DFT-HSE06 run on LiCaP [Pnma] finished: calculated min. direct gap = 2.03 eV